Relaxed structures from a DFT study of interstitial Al at the 90° Shockley partial in Si (Fd-3m)

They can include metastable forms and reference structures, such as a clean host or a free molecule. Learned potentials proposed many of the starting structures, and made any amorphous part.

The defect in the dipole's cell (AlSi576, charge -1), relaxed in r2SCAN:
577
Lattice="18.8433 -18.9121 -0.0004 21.0148 18.9121 -0.0003 0 0 15.3992" pbc="T T T"
Si 16.457 -12.992 0.037
Si 23.084 -12.992 0.046
Si 18.671 -12.205 0.035
Si 25.255 -12.156 0.044
Si 11.926 -9.855 0.029
Si 18.635 -9.845 0
Si 25.223 -9.823 0.001
Si 14.165 -9.054 -0.002
Si 7.474 -6.658 0.048
Si 9.705 -5.792 0.045
Si 30.713 5.791 0.041
Si 32.946 6.658 0.043
Si 26.252 9.055 0.009
Si 28.492 9.856 0.031
Si 15.171 12.164 0.021
Si 21.756 12.209 0.025
Si 17.344 13 0.025
Si 23.972 12.997 0.039
Si 21.013 -16.153 0.086
Si 16.559 -15.352 0.068
Si 9.697 -3.376 0.066
Si 31.773 -2.879 0.098
Si 5.074 -2.749 0.095
Si 37.968 -0.394 0.122
Si 35.363 2.756 0.078
Si 8.647 2.9 0.131
Si 30.725 3.377 0.057
Si 4.344 3.568 0.096
Si 17.252 15.352 0.062
Si 23.879 15.356 0.073
Si 19.429 16.158 0.069
Si 4.752 -0.392 0.238
Si 2.499 0.403 0.15
Si 35.713 0.399 0.15
Si 31.346 -0.596 0.5
Si 9.097 0.622 0.528
Si 11.359 0.632 1.429
Si 29.115 -0.598 1.569
Si 15.726 -0.396 1.708
Si 13.143 -3.476 1.829
Si 28.661 -2.885 1.839
Si 15.44 -2.743 1.832
Si 22.413 -0.387 1.811
Si 17.981 0.398 1.784
Si 24.685 0.396 1.794
Si 18.271 2.747 1.832
Si 11.773 2.914 1.791
Si 13.986 3.601 1.813
Si 15.294 -9.84 1.927
Si 21.948 -9.841 1.926
Si 28.519 -9.791 1.882
Si 17.525 -9.056 1.921
Si 24.144 -9.031 1.921
Si 30.736 -6.778 1.886
Si 17.556 -6.693 1.885
Si 24.166 -6.687 1.889
Si 32.923 -5.986 1.948
Si 13.081 -5.857 1.882
Si 19.788 -5.901 1.884
Si 26.372 -5.912 1.874
Si 26.44 -3.572 1.852
Si 19.893 -3.541 1.853
Si 22.128 -2.736 1.858
Si 24.97 2.745 1.858
Si 27.276 3.468 1.87
Si 20.507 3.552 1.852
Si 14.049 5.94 1.854
Si 20.622 5.91 1.879
Si 27.337 5.852 1.901
Si 16.256 6.703 1.871
Si 22.856 6.701 1.892
Si 9.685 6.804 1.871
Si 16.282 9.044 1.904
Si 22.895 9.063 1.92
Si 11.902 9.818 1.882
Si 25.126 9.848 1.933
Si 18.478 9.85 1.913
Si 18.447 12.203 1.942
Si 17.707 -16.142 1.997
Si 19.902 -15.348 2.004
Si 13.097 -13.019 1.97
Si 19.791 -12.992 1.966
Si 15.322 -12.211 1.958
Si 21.987 -12.195 1.965
Si 10.812 -9.03 1.956
Si 10.825 -6.626 1.959
Si 6.318 -5.886 1.975
Si 32.869 -3.659 1.995
Si 6.25 -3.514 2.01
Si 35.001 -2.764 1.993
Si 8.469 -2.65 2.025
Si 39.065 0.413 2.03
Si 31.971 2.655 2.002
Si 5.442 2.769 2.032
Si 34.19 3.522 1.996
Si 7.568 3.665 2.043
Si 7.508 5.996 1.975
Si 29.594 6.628 1.955
Si 29.607 9.031 1.955
Si 25.107 12.218 1.961
Si 20.646 12.998 1.955
Si 20.55 15.354 1.986
Si 22.746 16.149 2.003
Si 1.446 -0.4 2.067
Si 34.69 -0.408 2.107
Si 5.82 0.423 2.189
Si 32.428 0.324 2.292
Si 8.095 -0.311 2.383
Si 12.365 -0.304 3.427
Si 28.14 0.276 3.634
Si 14.653 0.407 3.605
Si 12.02 -2.647 3.745
Si 19.067 -0.399 3.709
Si 25.797 -0.386 3.697
Si 21.322 0.407 3.726
Si 14.989 2.751 3.731
Si 10.771 3.762 3.742
Si 14.168 -9.051 3.848
Si 20.855 -9.044 3.846
Si 27.423 -9.036 3.81
Si 14.194 -6.67 3.811
Si 20.886 -6.686 3.812
Si 27.428 -6.714 3.802
Si 29.645 -6.028 3.803
Si 16.447 -5.904 3.804
Si 23.101 -5.879 3.81
Si 29.664 -3.72 3.788
Si 16.544 -3.541 3.763
Si 23.211 -3.523 3.781
Si 18.803 -2.751 3.77
Si 25.435 -2.726 3.773
Si 28.407 2.641 3.787
Si 21.598 2.759 3.77
Si 17.209 3.543 3.76
Si 23.86 3.546 3.779
Si 17.317 5.9 3.796
Si 23.964 5.909 3.811
Si 10.777 6.067 3.784
Si 12.995 6.748 3.785
Si 19.533 6.699 3.807
Si 26.219 6.675 3.822
Si 12.999 9.07 3.808
Si 19.57 9.055 3.836
Si 15.201 9.831 3.832
Si 21.786 9.847 3.848
Si 21.015 -16.15 3.938
Si 16.573 -15.346 3.919
Si 16.466 -12.987 3.887
Si 23.087 -12.987 3.896
Si 18.678 -12.199 3.886
Si 25.258 -12.151 3.894
Si 11.93 -9.855 3.878
Si 18.642 -9.839 3.85
Si 25.228 -9.816 3.851
Si 7.472 -6.655 3.895
Si 9.703 -5.791 3.895
Si 9.694 -3.375 3.917
Si 31.809 -2.882 3.923
Si 5.076 -2.749 3.947
Si 35.381 2.759 3.925
Si 30.739 3.378 3.893
Si 4.346 3.572 3.947
Si 30.721 5.793 3.882
Si 32.954 6.659 3.892
Si 26.251 9.055 3.853
Si 28.489 9.861 3.876
Si 15.176 12.161 3.866
Si 21.759 12.205 3.876
Si 17.352 12.992 3.871
Si 23.974 12.995 3.89
Si 17.266 15.341 3.902
Si 23.882 15.355 3.924
Si 19.442 16.154 3.915
Si 38.033 -0.392 3.959
Si 2.519 0.408 4
Si 35.808 0.414 3.974
Si 8.646 2.9 3.981
Si 4.763 -0.391 4.088
Si 31.427 -0.592 4.21
Si 9.089 0.621 4.38
Si 11.354 0.631 5.28
Si 29.231 -0.568 5.558
Si 15.732 -0.396 5.553
Si 22.399 -0.384 5.645
Si 17.99 0.395 5.623
Si 24.659 0.402 5.613
Si 11.772 2.913 5.641
Si 28.52 -9.787 5.731
Si 30.735 -6.764 5.739
Si 17.557 -6.692 5.733
Si 24.173 -6.678 5.739
Si 13.08 -5.857 5.731
Si 19.789 -5.899 5.731
Si 26.379 -5.895 5.724
Si 26.461 -3.551 5.703
Si 13.143 -3.476 5.678
Si 19.897 -3.54 5.698
Si 28.684 -2.852 5.704
Si 15.44 -2.743 5.68
Si 22.133 -2.734 5.699
Si 18.276 2.744 5.68
Si 24.96 2.748 5.699
Si 20.513 3.549 5.697
Si 27.259 3.482 5.7
Si 13.985 3.6 5.663
Si 14.049 5.939 5.704
Si 20.625 5.908 5.728
Si 27.33 5.861 5.742
Si 16.254 6.711 5.726
Si 22.859 6.698 5.74
Si 9.686 6.807 5.721
Si 11.902 9.828 5.733
Si 13.105 -13.023 5.819
Si 19.793 -12.99 5.818
Si 15.326 -12.209 5.808
Si 21.989 -12.192 5.815
Si 15.296 -9.84 5.776
Si 21.952 -9.836 5.776
Si 17.526 -9.054 5.77
Si 10.812 -9.031 5.804
Si 24.147 -9.024 5.771
Si 10.825 -6.626 5.808
Si 32.929 -5.987 5.793
Si 6.319 -5.889 5.828
Si 32.887 -3.665 5.831
Si 35.024 -2.776 5.832
Si 31.983 2.654 5.825
Si 34.198 3.519 5.847
Si 7.509 5.998 5.825
Si 29.587 6.639 5.787
Si 29.604 9.038 5.798
Si 16.277 9.056 5.762
Si 22.896 9.06 5.771
Si 18.479 9.849 5.765
Si 25.129 9.844 5.783
Si 18.448 12.2 5.794
Si 25.107 12.215 5.813
Si 20.648 12.993 5.804
Si 20.555 15.345 5.834
Si 17.705 -16.14 5.856
Si 19.899 -15.346 5.857
Si 6.248 -3.516 5.863
Si 8.467 -2.65 5.877
Si 1.468 -0.398 5.915
Si 34.817 -0.414 5.914
Si 39.102 0.419 5.875
Si 5.441 2.77 5.883
Si 7.568 3.665 5.894
Si 22.748 16.149 5.853
Si 32.592 0.341 5.967
Si 5.812 0.422 6.049
Si 8.089 -0.312 6.239
Si 12.368 -0.305 7.275
Si 27.966 0.325 7.404
Si 25.694 -0.381 7.545
Si 14.66 0.406 7.452
Si 29.658 -3.72 7.646
Si 16.543 -3.542 7.61
Si 23.199 -3.527 7.629
Si 18.802 -2.753 7.615
Si 25.42 -2.73 7.62
Si 12.021 -2.648 7.595
Si 31.227 -0.631 7.578
Si 19.062 -0.401 7.555
Si 21.312 0.407 7.569
Si 14.991 2.75 7.579
Si 28.356 2.663 7.628
Si 21.597 2.757 7.62
Si 17.213 3.54 7.607
Si 23.859 3.544 7.629
Si 10.772 3.763 7.591
Si 17.319 5.898 7.644
Si 10.779 6.069 7.633
Si 12.997 6.749 7.633
Si 16.46 -12.995 7.737
Si 23.085 -12.989 7.746
Si 18.672 -12.202 7.736
Si 25.256 -12.153 7.743
Si 11.927 -9.86 7.726
Si 18.638 -9.843 7.7
Si 25.226 -9.818 7.7
Si 14.164 -9.055 7.696
Si 20.852 -9.047 7.696
Si 27.42 -9.038 7.658
Si 7.474 -6.661 7.748
Si 14.193 -6.673 7.66
Si 20.881 -6.689 7.661
Si 27.421 -6.717 7.651
Si 29.636 -6.028 7.661
Si 16.446 -5.906 7.652
Si 23.094 -5.882 7.658
Si 9.704 -5.793 7.745
Si 31.806 -2.884 7.74
Si 30.691 3.395 7.689
Si 30.704 5.802 7.71
Si 23.965 5.906 7.662
Si 19.535 6.698 7.657
Si 26.221 6.67 7.675
Si 32.947 6.651 7.736
Si 13 9.07 7.655
Si 19.57 9.056 7.688
Si 26.252 9.051 7.705
Si 21.786 9.848 7.699
Si 15.194 9.853 7.692
Si 28.492 9.851 7.729
Si 15.164 12.192 7.733
Si 21.757 12.207 7.731
Si 17.352 12.991 7.723
Si 23.972 12.996 7.742
Si 21.011 -16.152 7.791
Si 16.54 -15.356 7.771
Si 9.695 -3.376 7.767
Si 5.073 -2.749 7.8
Si 38.088 -0.409 7.8
Si 35.883 0.39 7.832
Si 35.342 2.714 7.788
Si 8.647 2.9 7.831
Si 4.343 3.569 7.798
Si 17.27 15.337 7.752
Si 23.878 15.356 7.778
Si 19.452 16.142 7.765
Si 2.496 0.403 7.872
Si 4.749 -0.392 7.951
Si 9.093 0.621 8.23
Si 32.985 0.726 8.588
Si 11.358 0.631 9.129
Si 28.791 -0.509 9.402
Si 15.733 -0.397 9.403
Si 13.144 -3.478 9.528
Si 19.886 -3.545 9.546
Si 15.442 -2.744 9.529
Si 22.118 -2.738 9.546
Si 22.361 -0.385 9.502
Si 17.992 0.394 9.475
Si 24.604 0.406 9.477
Si 18.276 2.743 9.53
Si 11.774 2.913 9.49
Si 20.512 3.547 9.548
Si 13.987 3.6 9.512
Si 15.289 -9.847 9.625
Si 21.945 -9.844 9.625
Si 28.52 -9.788 9.579
Si 17.52 -9.06 9.619
Si 24.139 -9.033 9.62
Si 30.736 -6.774 9.582
Si 17.551 -6.697 9.582
Si 24.158 -6.689 9.589
Si 13.08 -5.86 9.58
Si 19.782 -5.904 9.58
Si 26.361 -5.912 9.574
Si 26.433 -3.571 9.554
Si 28.645 -2.854 9.554
Si 24.948 2.747 9.558
Si 31.896 2.694 9.623
Si 27.252 3.477 9.567
Si 14.05 5.939 9.552
Si 20.626 5.907 9.578
Si 27.327 5.856 9.601
Si 29.591 6.611 9.648
Si 16.256 6.708 9.572
Si 22.86 6.697 9.59
Si 9.686 6.807 9.569
Si 16.278 9.053 9.607
Si 22.897 9.06 9.621
Si 11.905 9.821 9.579
Si 25.129 9.843 9.633
Si 18.477 9.853 9.617
Si 17.694 -16.147 9.696
Si 19.891 -15.352 9.707
Si 13.084 -13.027 9.674
Si 19.787 -12.996 9.666
Si 15.314 -12.219 9.654
Si 21.983 -12.198 9.665
Si 10.81 -9.036 9.653
Si 10.824 -6.629 9.657
Si 6.32 -5.89 9.677
Si 32.901 -5.921 9.654
Si 32.836 -3.57 9.716
Si 6.249 -3.517 9.713
Si 35.007 -2.777 9.672
Si 8.469 -2.651 9.727
Si 34.735 -0.434 9.7
Si 5.442 2.769 9.733
Si 34.164 3.508 9.703
Si 7.569 3.665 9.743
Si 7.509 5.997 9.674
Si 29.606 9.02 9.654
Si 18.443 12.206 9.65
Si 25.108 12.214 9.662
Si 20.643 12.997 9.661
Si 20.546 15.351 9.697
Si 22.741 16.149 9.71
Si 1.431 -0.401 9.795
Si 39.042 0.407 9.769
Si 5.816 0.422 9.899
Al 31.007 0.291 10.009
Si 8.093 -0.312 10.088
Si 12.371 -0.305 11.124
Si 14.662 0.405 11.303
Si 12.023 -2.648 11.444
Si 19.056 -0.402 11.413
Si 25.575 -0.403 11.431
Si 27.8 0.316 11.356
Si 21.302 0.407 11.435
Si 14.992 2.75 11.429
Si 10.772 3.763 11.44
Si 18.63 -9.85 11.549
Si 25.221 -9.825 11.549
Si 14.161 -9.059 11.546
Si 20.844 -9.056 11.545
Si 27.417 -9.048 11.507
Si 14.191 -6.676 11.51
Si 20.869 -6.699 11.511
Si 27.413 -6.73 11.498
Si 29.631 -6.049 11.496
Si 16.444 -5.908 11.503
Si 23.079 -5.897 11.509
Si 29.622 -3.745 11.49
Si 16.542 -3.544 11.462
Si 23.171 -3.543 11.478
Si 18.801 -2.755 11.469
Si 25.384 -2.758 11.473
Si 28.333 2.642 11.506
Si 21.592 2.757 11.474
Si 17.213 3.539 11.457
Si 23.853 3.547 11.486
Si 17.32 5.896 11.492
Si 23.963 5.909 11.515
Si 10.778 6.069 11.482
Si 12.997 6.746 11.482
Si 19.535 6.697 11.506
Si 26.219 6.674 11.528
Si 12.999 9.067 11.503
Si 19.57 9.055 11.537
Si 21.786 9.846 11.549
Si 15.193 9.851 11.53
Si 21.011 -16.153 11.638
Si 16.549 -15.36 11.616
Si 16.45 -12.999 11.585
Si 23.083 -12.993 11.595
Si 18.665 -12.21 11.584
Si 25.254 -12.157 11.592
Si 11.92 -9.862 11.578
Si 7.475 -6.663 11.596
Si 9.705 -5.794 11.594
Si 9.697 -3.377 11.615
Si 5.074 -2.75 11.649
Si 35.343 2.758 11.635
Si 30.695 3.345 11.608
Si 4.342 3.567 11.647
Si 30.701 5.775 11.59
Si 32.935 6.649 11.593
Si 26.252 9.054 11.556
Si 28.493 9.85 11.579
Si 15.157 12.19 11.564
Si 21.757 12.206 11.581
Si 17.338 13.005 11.575
Si 23.973 12.994 11.592
Si 17.244 15.357 11.611
Si 23.879 15.354 11.628
Si 19.42 16.163 11.619
Si 31.742 -2.861 11.688
Si 37.916 -0.394 11.673
Si 2.503 0.403 11.72
Si 35.633 0.402 11.7
Si 8.648 2.9 11.68
Si 4.755 -0.393 11.799
Si 9.096 0.622 12.078
Si 31.125 -0.65 12.224
Si 11.36 0.632 12.978
Si 28.923 -0.666 13.139
Si 15.733 -0.397 13.257
Si 17.99 0.394 13.332
Si 11.774 2.914 13.339
Si 28.517 -9.792 13.429
Si 30.731 -6.781 13.428
Si 17.551 -6.697 13.434
Si 24.142 -6.711 13.439
Si 13.081 -5.859 13.431
Si 19.781 -5.905 13.433
Si 26.343 -5.95 13.423
Si 26.376 -3.622 13.404
Si 13.145 -3.477 13.378
Si 19.884 -3.546 13.402
Si 28.578 -2.949 13.397
Si 15.443 -2.744 13.381
Si 22.116 -2.741 13.405
Si 22.345 -0.388 13.377
Si 24.58 0.412 13.372
Si 18.275 2.743 13.381
Si 24.942 2.752 13.415
Si 20.511 3.548 13.402
Si 27.244 3.491 13.43
Si 13.987 3.6 13.362
Si 14.05 5.939 13.402
Si 20.625 5.907 13.429
Si 16.255 6.709 13.418
Si 22.859 6.697 13.443
Si 9.685 6.804 13.419
Si 16.277 9.054 13.449
Si 11.901 9.816 13.428
Si 17.694 -16.147 13.547
Si 13.087 -13.021 13.52
Si 19.783 -13 13.515
Si 15.315 -12.216 13.506
Si 21.979 -12.205 13.514
Si 21.937 -9.853 13.475
Si 15.29 -9.845 13.476
Si 17.52 -9.06 13.47
Si 10.81 -9.032 13.505
Si 24.131 -9.049 13.471
Si 10.824 -6.627 13.508
Si 32.914 -5.981 13.506
Si 6.321 -5.891 13.526
Si 34.986 -2.762 13.547
Si 27.325 5.866 13.456
Si 7.508 5.996 13.524
Si 29.589 6.623 13.506
Si 29.605 9.028 13.507
Si 22.897 9.06 13.471
Si 25.129 9.844 13.485
Si 18.476 9.855 13.463
Si 18.44 12.208 13.494
Si 25.109 12.214 13.512
Si 20.639 13.002 13.504
Si 20.539 15.359 13.537
Si 19.891 -15.355 13.554
Si 32.856 -3.651 13.565
Si 6.251 -3.518 13.561
Si 8.47 -2.651 13.575
Si 1.415 -0.401 13.621
Si 39.017 0.405 13.588
Si 31.95 2.66 13.561
Si 5.443 2.769 13.581
Si 34.173 3.522 13.553
Si 7.569 3.664 13.592
Si 22.737 16.15 13.554
Si 34.595 -0.418 13.667
Si 5.823 0.423 13.745
Si 8.097 -0.312 13.936
Si 32.318 0.331 13.912
Si 12.369 -0.305 14.974
Si 28.014 0.295 15.128
Si 25.72 -0.401 15.237
Si 14.658 0.406 15.154
Si 29.641 -6.05 15.349
Si 29.639 -3.747 15.328
Si 16.542 -3.542 15.314
Si 23.185 -3.534 15.335
Si 18.801 -2.753 15.323
Si 25.404 -2.747 15.325
Si 12.023 -2.648 15.294
Si 19.054 -0.4 15.274
Si 21.301 0.408 15.304
Si 28.386 2.647 15.331
Si 14.989 2.751 15.28
Si 21.592 2.758 15.329
Si 17.211 3.541 15.306
Si 23.854 3.548 15.344
Si 10.772 3.763 15.29
Si 17.318 5.898 15.34
Si 10.778 6.068 15.332
Si 12.996 6.747 15.332
Si 20.849 -9.051 15.396
Si 27.42 -9.046 15.359
Si 14.193 -6.672 15.361
Si 20.877 -6.693 15.363
Si 27.42 -6.727 15.35
Si 16.446 -5.906 15.354
Si 23.089 -5.89 15.361
Si 23.963 5.91 15.368
Si 19.533 6.699 15.355
Si 26.219 6.675 15.384
Si 12.998 9.067 15.354
Si 19.569 9.056 15.384
Si 15.199 9.833 15.383
Si 21.784 9.85 15.396
